DFT results

Calculations on monoclinic RuCoNiGe6 (C2/c) with MACE-MPA-0 (machine-learned potential) yield a cell volume per atom of 16.1 Å3/atom.

With DFT (LDA), we obtain for CrBO3 (R-3c) (remark: without LO-TO splitting) an ω_max(Γ) of 1264 1/cm.

With rev-vdW-DF2, we obtain for 1T-FeI2 ([11-20] axis strained uniaxially by -1%) a cell volume per atom of 29.8 Å3/atom.

Calculations on tetragonal Sr3HfTi2O9 (P4/mmm) with DFT-r2SCAN (remark: doubtful) yield a directionally averaged hole effective mass (harmonic mean) of 1.271 m0.